DFT results

We ran r2SCAN on Ti2Ru3BiSb (R3m) (2 + 2 superlattice) and found that its heat of formation is -0.46 eV per atom.